DFT results

- Hf2CN (R-3m), (11-20) surface, 8.1 Å film: DFT-r2SCAN near-Fermi-level density of states (DOS, window half-width ≈ 0.2 eV) 0.325 states/eV per atom